compound; space group; method; conduction-band effective mass [mₑ]
Al2CuAsSe2; I-4m2, No. 119; PBEsol+D3(BJ); 0.17
AuCs2H5; I4mm, No. 107; DFT (PBEsol); 0.75